DFT results

r2SCAN meta-GGA run on Ti2Zr2HfN5 (C2/m) finished: lattice constant a = 10.46 Å, lattice constant b = 3.145 Å, lattice constant c = 7.710 Å